Calculated properties

Formula, System, Theory, Remark, "Apparent activation barrier, referenced to the gas-phase reactant [eV]"
reaction Ru(acac)2(CO)₂* → Ru(acac)(CO)₂* + acac* on Ru(101̄5) precovered with 8.9 H per nm², "1.69 nm² cell, acac: acetylacetonate", rev-vdW-DF2, "this method missed its lab check on clean surfaces' barriers; the barrier may be too high, as the path starts above the reactants' lowest state; any barrier to entering the layer is left out; DFT didn't follow the whole path", -1.99
dissociation of adsorbed CH₃CH₂OH into CH₃CH₂O* and H* on Ir(111) bearing 1.9 hexafluoroacetylacetonate per nm², "1.61 nm² cell, hfac: hexafluoroacetylacetonate", r2SCAN+rVV10//rev-vdW-DF2, the same calculation in rev-vdW-DF2 missed its lab check on clean surfaces' barriers; any barrier to entering the layer is left out, -0.24
the reaction HCOOH* → HCO* + OH* on Rh(211) precovered with 1.7 hfac per nm², "1.78 nm² cell, hfac: hexafluoroacetylacetonate", r2SCAN+rVV10//rev-vdW-DF2, the same calculation in rev-vdW-DF2 missed its lab check on clean surfaces' barriers; the layer has a lower arrangement that the search missed; the search may have missed a lower arrangement of the layer; any barrier to entering the layer is left out; the slab's lower magnetic state isn't used, -0.58
HCOOH* → HCO* + OH* on C₆H₆-precovered Mo(110) (1.7 C₆H₆/nm²), 1.75 nm² surface supercell, RPBE//rev-vdW-DF2, any barrier to entering the layer is left out, -0.36